cubic Mo (space group Im-3m), (100) cleavage through a layer of substitutional S on Mo sites, sulfur sheet concentration 2.52/nm², equivalent to 1 in every 4 primitive planar cells, neutral supercell, split at an interlayer distance of 1.58 Å
functional: DFT (r2SCAN)
remark: this method missed its lab check; r2SCAN probably overstates the clean faces' magnetism
change in relaxed ideal work of fracture per S atom (energy at the new surface minus that in the bulk, negative if embrittling): -3.08 eV
relative change in relaxed W_sep vs. the pure crystal: -18.2 %

cubic Cu (space group Fm-3m), (111) cleavage through a layer of substitutional S on Cu sites, 18.09 S atoms/nm² (1 per primitive in-plane cell), charge-neutral supercell, cleaved between atomic layers 2.06 Å apart
functional: PBEsol on rescaled r2SCAN geometries
remark: the same calculation in r2SCAN missed its lab check
change in relaxed ideal work of fracture per S atom (energy at the new surface minus that in the bulk, negative if embrittling): -0.76 eV
relative change in relaxed W_sep vs. the pure crystal: -67.5 %